Computed values

| compound | space group | system | functional | energy of substitution [eV] |
|---|---|---|---|---|
| Al₃Zr₁₂Mg | P4/mmm | tin dopant on an aluminum site (site 1 of 2), 1 in 6 | r2SCAN | -0.30 |